Formula; Case; Theory; Remark; Core-level Hf 4f7/2 binding-energy shift (relative to the substrate's own line) [eV]
bare monoclinic HfO2(-111); "surface Hf atom (bonded to 6 O, and to N of the adsorbate; 1.1 Å below the adsorbate-free surface's top heavy atom) beside intact adsorbed NF3, coverage 0.76 per nm²"; PBEsol ΔSCF on r²SCAN+rVV10 geometries; "its lab check passed, but had no case like this; at best metastable, as a reacted form is lower; less sure for a transition metal in a compound"; 0.24